Y$_{2}$ScTe$_{3}$ [Immm, #71] by r2SCAN+rVV10 -> interband ε$_{2}$ at 0.5 eV 32, interband ε$_{2}$ at 0.75 eV 7.7, interband ε$_{2}$ at 1 eV 4.6, interband ε$_{2}$ at 1.25 eV 4.1, interband ε$_{2}$ at 1.5 eV 4.4, interband ε$_{2}$ at 2 eV 2.4
TmFe2Ge2 [I4/mmm, tetragonal] by DFT (r2SCAN) -> interband ε$_{2}$ at 0.5 eV 28, interband ε$_{2}$ at 0.75 eV 27, interband ε$_{2}$ at 1 eV 28, interband ε$_{2}$ at 1.25 eV 25, interband ε$_{2}$ at 1.5 eV 24, interband ε$_{2}$ at 2 eV 16
Ca2Mg5P3N2 [I4/mmm] by DFT (r2SCAN) -> interband ε$_{2}$ at 3 eV 2.4, interband ε$_{2}$ at 5 eV 8.7
palladium ditelluride [Pa$\bar{3}$, #205] by DFT (r2SCAN) -> interband ε$_{2}$ at 0.5 eV 77, interband ε$_{2}$ at 0.75 eV 37, interband ε$_{2}$ at 1 eV 26, interband ε$_{2}$ at 1.25 eV 32, interband ε$_{2}$ at 1.5 eV 26, interband ε$_{2}$ at 2 eV 17
Ba$_{2}$Zn$_{4}$Ga [P2$_{1}$/m, #11] by DFT (r2SCAN) -> interband ε$_{2}$ at 0.5 eV 60, interband ε$_{2}$ at 0.75 eV 41, interband ε$_{2}$ at 1 eV 32, interband ε$_{2}$ at 1.25 eV 28, interband ε$_{2}$ at 1.5 eV 23, interband ε$_{2}$ at 2 eV 16
La2Au4Zn3Ge [P-4m2] by DFT (r2SCAN) -> interband ε$_{2}$ at 3 eV 7.1, interband ε$_{2}$ at 5 eV 7.5
ZrTi2SnC [P4/mmm] by DFT (r2SCAN) -> interband ε$_{2}$ at 0.5 eV 56, interband ε$_{2}$ at 0.75 eV 39, interband ε$_{2}$ at 1 eV 29, interband ε$_{2}$ at 1.25 eV 22, interband ε$_{2}$ at 1.5 eV 18, interband ε$_{2}$ at 2 eV 18
Zr$_{2}$CoRu [P4/mmm, #123] by DFT (r2SCAN) -> interband ε$_{2}$ at 0.5 eV 35, interband ε$_{2}$ at 0.75 eV 17, interband ε$_{2}$ at 1 eV 18, interband ε$_{2}$ at 1.25 eV 21, interband ε$_{2}$ at 1.5 eV 21, interband ε$_{2}$ at 2 eV 18
Ba2Pd3CuGe4 [P-4m2] by DFT (r2SCAN) -> interband ε$_{2}$ at 3 eV 6.1, interband ε$_{2}$ at 5 eV 6.8
SnBiSb$_{2}$ [R$\bar{3}$m, #166] by r2SCAN+rVV10 -> interband ε$_{2}$ at 0.5 eV 190, interband ε$_{2}$ at 0.75 eV 127, interband ε$_{2}$ at 1 eV 76, interband ε$_{2}$ at 1.25 eV 55, interband ε$_{2}$ at 1.5 eV 35, interband ε$_{2}$ at 2 eV 12
V$_{6}$RhSn [Pm$\bar{3}$, #200] by DFT (r2SCAN) -> interband ε$_{2}$ at 3 eV 17, interband ε$_{2}$ at 5 eV 9.7
LaRhPtSn$_{2}$ [P4/nmm, #129] by DFT (r2SCAN) -> interband ε$_{2}$ at 3 eV 10, interband ε$_{2}$ at 5 eV 7.1
Cs$_{3}$Ag$_{2}$CdCl$_{9}$ [P$\bar{3}$m1, #164] by r2SCAN+rVV10 -> interband ε$_{2}$ at 0.5 eV 18, interband ε$_{2}$ at 0.75 eV 13, interband ε$_{2}$ at 1 eV 4.8, interband ε$_{2}$ at 1.25 eV 2.6, interband ε$_{2}$ at 1.5 eV 1.9, interband ε$_{2}$ at 2 eV 1.1
PdPt$_{5}$ [P4/mmm, #123] by DFT (r2SCAN) -> interband ε$_{2}$ at 0.5 eV 98, interband ε$_{2}$ at 0.75 eV 66, interband ε$_{2}$ at 1 eV 49, interband ε$_{2}$ at 1.25 eV 38, interband ε$_{2}$ at 1.5 eV 30, interband ε$_{2}$ at 2 eV 21
Sc$_{4}$MgRu$_{3}$ [P4/mmm, #123] by DFT (r2SCAN) -> interband ε$_{2}$ at 0.5 eV 79, interband ε$_{2}$ at 0.75 eV 34, interband ε$_{2}$ at 1 eV 24, interband ε$_{2}$ at 1.25 eV 19, interband ε$_{2}$ at 1.5 eV 26, interband ε$_{2}$ at 2 eV 19
CaMgAg$_{6}$ [Pmm2, #25] by DFT (r2SCAN) -> interband ε$_{2}$ at 3 eV 2.7, interband ε$_{2}$ at 5 eV 4.1
W$_{2}$AlGe$_{3}$ [P4mm, #99] by DFT (r2SCAN) -> interband ε$_{2}$ at 0.5 eV 23, interband ε$_{2}$ at 0.75 eV 14, interband ε$_{2}$ at 1 eV 12, interband ε$_{2}$ at 1.25 eV 10, interband ε$_{2}$ at 1.5 eV 11, interband ε$_{2}$ at 2 eV 21
CaRhAs [P2$_{1}$3, #198] by DFT (r2SCAN) -> interband ε$_{2}$ at 3 eV 11, interband ε$_{2}$ at 5 eV 5.1
Ag$_{2}$ZnAl$_{3}$ [P4/mmm, #123] by DFT (r2SCAN) -> interband ε$_{2}$ at 3 eV 11, interband ε$_{2}$ at 5 eV 2.3
Hf2CuGe4 [Cmcm] by DFT (r2SCAN) -> interband ε$_{2}$ at 0.5 eV 42, interband ε$_{2}$ at 0.75 eV 45, interband ε$_{2}$ at 1 eV 43, interband ε$_{2}$ at 1.25 eV 32, interband ε$_{2}$ at 1.5 eV 32, interband ε$_{2}$ at 2 eV 27
SrPd$_{5}$Sn$_{3}$ [Cmcm, #63] by DFT (r2SCAN) -> interband ε$_{2}$ at 3 eV 7.5, interband ε$_{2}$ at 5 eV 5.4
La$_{2}$Ir$_{2}$In [C2/c, #15] by DFT (r2SCAN) -> interband ε$_{2}$ at 0.5 eV 59, interband ε$_{2}$ at 0.75 eV 36, interband ε$_{2}$ at 1 eV 31, interband ε$_{2}$ at 1.25 eV 28, interband ε$_{2}$ at 1.5 eV 25, interband ε$_{2}$ at 2 eV 18
SrInSn$_{2}$ [P4/mmm, #123] by DFT (r2SCAN) -> interband ε$_{2}$ at 0.5 eV 35, interband ε$_{2}$ at 0.75 eV 24, interband ε$_{2}$ at 1 eV 33, interband ε$_{2}$ at 1.25 eV 20, interband ε$_{2}$ at 1.5 eV 21, interband ε$_{2}$ at 2 eV 28
La$_{2}$Co$_{2}$Sn$_{2}$C [C2/m, #12] by DFT (r2SCAN) -> interband ε$_{2}$ at 0.5 eV 30, interband ε$_{2}$ at 0.75 eV 22, interband ε$_{2}$ at 1 eV 19, interband ε$_{2}$ at 1.25 eV 22, interband ε$_{2}$ at 1.5 eV 21, interband ε$_{2}$ at 2 eV 16
Gd3OsAl3Ge2 [P-62m] by DFT (r2SCAN) -> interband ε$_{2}$ at 3 eV 21, interband ε$_{2}$ at 5 eV 9.8
Ni$_{4}$Sb$_{3}$As [P$\bar{6}$m2, #187] by DFT (r2SCAN) -> interband ε$_{2}$ at 0.5 eV 74, interband ε$_{2}$ at 0.75 eV 38, interband ε$_{2}$ at 1 eV 31, interband ε$_{2}$ at 1.25 eV 27, interband ε$_{2}$ at 1.5 eV 24, interband ε$_{2}$ at 2 eV 14
Sc$_{2}$PdZn [P4/mmm, #123] by DFT (r2SCAN) -> interband ε$_{2}$ at 3 eV 8.5, interband ε$_{2}$ at 5 eV 12
platinum monosilicide [P6$_{3}$/mmc, #194] by DFT (r2SCAN) -> interband ε$_{2}$ at 3 eV 8.5, interband ε$_{2}$ at 5 eV 6.7
Sr$_{3}$Au$_{8}$Bi [R3m, #160] by DFT (r2SCAN) -> interband ε$_{2}$ at 0.5 eV 65, interband ε$_{2}$ at 0.75 eV 75, interband ε$_{2}$ at 1 eV 61, interband ε$_{2}$ at 1.25 eV 35, interband ε$_{2}$ at 1.5 eV 29, interband ε$_{2}$ at 2 eV 18
La$_{2}$ZnAl$_{3}$ [Fmmm, #69] by DFT (r2SCAN) -> interband ε$_{2}$ at 0.5 eV 31, interband ε$_{2}$ at 0.75 eV 23, interband ε$_{2}$ at 1 eV 22, interband ε$_{2}$ at 1.25 eV 25, interband ε$_{2}$ at 1.5 eV 17, interband ε$_{2}$ at 2 eV 22
CaLa2Ag9 [R-3m] by DFT (r2SCAN) -> interband ε$_{2}$ at 3 eV 4.9, interband ε$_{2}$ at 5 eV 5.2
Sc$_{2}$Mg$_{2}$Ir$_{4}$B [I4/mmm, #139] by DFT (r2SCAN) -> interband ε$_{2}$ at 3 eV 18, interband ε$_{2}$ at 5 eV 10